Ge2Bi2Te5 (P1), As-on-Te substitution (site 10 of 10), 1 in 20 by DFT (r2SCAN) (remark: doubtful: it includes the strain energy of another functional's geometry) => energy of substitution 0.69 eV
awaruite (FeNi3), Rh-on-Fe substitution, 1 in 8 by DFT (PBEsol) => energy of substitution 0.66 eV
CrTa2S5Se (Cm), Bi-on-Se substitution, 1 in 4 by vdW-DF-cx (remark: doubtful: it includes the strain energy of another functional's geometry) => energy of substitution 1.50 eV
InCaCsBr6 (P312), K-on-Cs substitution, 1 in 6 by DFT (PBEsol) => energy of substitution 0.34 eV
Ga5InP4As2 (Cm), Cd-on-Ga substitution (site 4 of 5), 1 in 15 by hybrid DFT (HSE06) (remark: doubtful: it includes the strain energy of another functional's geometry) => energy of substitution 1.60 eV
Y3Ag3Si2Ge (P31m), Sb substituting for Si, 1 in 6 by DFT (PBEsol) => energy of substitution -0.07 eV
Ir2HfMg (P4/mmm), Zn-on-Mg substitution, 1 in 8 by DFT (PBEsol) => energy of substitution 0.34 eV
infinite-layer CuCaO2, Se-on-O substitution, 1 in 16 by hybrid DFT (HSE06) (remark: doubtful: it includes the strain energy of another functional's geometry) => energy of substitution 4.01 eV
Al5Co2 (P63/mmc), Rh-on-Co substitution (6-fold site), 1 in 8 by hybrid DFT (HSE06) => energy of substitution -1.55 eV
Ni6RhFe (P4/mmm), Co-on-Fe substitution, 1 in 4 by DFT (PBEsol) => energy of substitution 0.31 eV
NiPt7Si8 (Pm), Ga-on-Pt substitution (site 7 of 7), 1 in 14 by DFT (PBEsol) => energy of substitution 2.88 eV
TaHfN (P4/nmm), Zr-on-Ta substitution, 1 in 8 by PET-OMAD-S (machine-learned potential) => energy of substitution 0.11 eV
Ga2Cu2NiPdZr2 (P-4m2), Zn-on-Ga substitution, 1 in 8 by PET-OMat-S (machine-learned potential) => energy of substitution 0.43 eV
B3Si (Imma), O-on-B substitution (site 2 of 4), 1 in 48 by r²SCAN+D3(BJ)-ATM => energy of substitution 1.37 eV
Cu3Au-type SnPd3, Mo-on-Sn substitution, 1 in 8 by DFT (r2SCAN) => energy of substitution 2.37 eV
Y6NiIn2 (P-62m), Lu substituting for Y (14-fold site), 1 in 18 by hybrid DFT (HSE06) => energy of substitution -0.01 eV
Cd2MgSTe2 (Cm), I-on-Te substitution (next to 2 Cd and 2 Mg), 1 in 12 by DFT (PBEsol) => energy of substitution 0.46 eV
BeMgSi2P4 (I-4), Sn-on-Si substitution (site 2 of 2), 1 in 10 by hybrid DFT (HSE06) (remark: doubtful: it includes the strain energy of another functional's geometry) => energy of substitution 0.45 eV
Hf2PdGe2 (P4/mbm), Al substituting for Ge, 1 in 12 by DFT (PBEsol) => energy of substitution 0.28 eV
Ru5Nb3B2 (P4/mbm), Cl-on-B substitution, 1 in 8 by optPBE-vdW (remark: doubtful: it includes the strain energy of another functional's geometry) => energy of substitution 5.08 eV
BaSe3 (Cmcm), P substituting for Se (5-fold site), 1 in 24 by DFT (r2SCAN) => energy of substitution 1.64 eV
Zr7HfN8 (C2/m), Se-on-N substitution (site 4 of 4), 1 in 24 by optB88-vdW (remark: doubtful: it includes the strain energy of another functional's geometry) => energy of substitution 4.40 eV
PdCaF4 (I4/mcm), Sr-on-Ca substitution, 1 in 4 by DFT (PBEsol) => energy of substitution -0.08 eV
Al8Mo3 (C2/m), Sn-on-Al substitution (site 2 of 4), 1 in 24 by hybrid DFT (HSE06) => energy of substitution 1.60 eV
Hf2CN (R3m), B-on-C substitution, 1 in 7 by MACE-MPA-0 (machine-learned potential) => energy of substitution 1.47 eV
Rh2SrP2 (P3221), Ru-on-Rh substitution (site 2 of 2), 1 in 12 by DFT-LDA (remark: doubtful: it includes the strain energy of another functional's geometry) => energy of substitution 0.50 eV
Al4NiLa2Ge2 (I4/mmm), Ca-on-La substitution, 1 in 8 by r²SCAN+rVV10 => energy of substitution 0.45 eV
Pt (I4/mmm), substitutional Y, 1 in 36 by r²SCAN+SOC (remark: doubtful: it includes the strain energy of another functional's geometry) => energy of substitution -3.52 eV
Cd7S2Se3Te2 (Cm), Bi-on-Te substitution (site 1 of 2), 1 in 6 by DFT (PBEsol) => energy of substitution 1.68 eV
BaLiP (P-6m2), Sc-on-Ba substitution, 1 in 8 by DFT (PBEsol) => energy of substitution 1.45 eV
W3VS4Te4 (P3m1), As substituting for Te (site 2 of 4), 1 in 16 by HSE06+D3(BJ) (remark: doubtful: it includes the strain energy of another functional's geometry) => energy of substitution 0.33 eV
Ir2NbTiY (I-4m2), Pt-on-Ir substitution, 1 in 10 by DFT (PBEsol) => energy of substitution -0.15 eV